RbZnCl3 (Cmc21) was studied in r²SCAN+rVV10, where its heat of formation equals -1.8 eV/atom.
Within r2SCAN meta-GGA, CuBCl4 (P-42c, No. 112) is found to have an ε$_∞$ (r2SCAN) of 3.24.
Within r2SCAN meta-GGA, a (210) slab of tungsten silicide (WSi) (#198) is found to have an electron work function of 4.6 eV.
Within r2SCAN meta-GGA, PTeO5 (Pnma) is found to have a transport spin polarization (negative if minority spins dominate) of 0.00 %, a lowest Drude plasma frequency in any crystal direction of 0.36 eV, a maximum plasma frequency over all directions of 3.80 eV, a ρ × λ of 48.5 10⁻¹⁶ Ω m², a product of bulk resistivity and mean free path along the most favourable axis of 21.8 10⁻¹⁶ Ω m² and a root-mean-square band velocity at E$_F$ of 5.94 10⁵ m/s.
orthorhombic CaHfO$_3$ was studied in Boltzmann equation in r²SCAN, where its wave-like tunneling fraction of the lattice thermal conductivity at 300 K from the Boltzmann transport equation with r2SCAN equals 10.14 %, its ratio of maximum to minimum directional lattice thermal conductivity at 300 K from the Boltzmann transport equation with the r2SCAN functional equals 1.17, its smallest principal value of the lattice thermal conductivity tensor at 300 K from the Boltzmann transport equation with r²SCAN equals 4.47 W m⁻¹ K⁻¹, its mean relative spectral width of the phonon modes at 300 K from Boltzmann transport theory at the r²SCAN level equals 2.34 % and its κ$_l$,avg at T = 300 K (r²SCAN) equals 4.91 W m⁻¹ K⁻¹.
Within Boltzmann equation in PET-MAD, on a structure that the potential relaxed and DFT didn't, yttrium zirconium oxide (Y$_2$ZrO$_5$) (#62) (temperature: 300) is found to have a MLIP-BTE fraction of phonon thermal conductivity arising from intermode tunneling at 300 K of 10.70 %, a 4ph share of the total scattering rate of heat-carrying phonons at 300 K (phonon BTE with an ML potential) of 1.8 %, a thermal-conductivity-weighted median phonon mean free path at 300 K from the BTE with a machine-learning interatomic potential of 32.2 nm, a lattice thermal conductivity along the a axis at 300 K from the Boltzmann transport equation with a machine learning interatomic potential of 5.32 W m⁻¹ K⁻¹, a κ$_{ph}$,b (300 K, MLIP + BTE) of 8.51 W m⁻¹ K⁻¹ and a c-axis phonon thermal conductivity κ$_{ph}$ at T = 300 K (Boltzmann transport equation, MLFF) of 6.71 W m⁻¹ K⁻¹.
copper cadmium oxide (Cu$_3$CdO$_4$) (#223) was studied in r²SCAN+U, where its magnetic moment per atom equals 0.0 μB per atom.
wurtzite BeO (#186) was studied in r²SCAN0, where its calculated band gap equals 11.1 eV. Measurements on it find a band gap of 10.6 eV.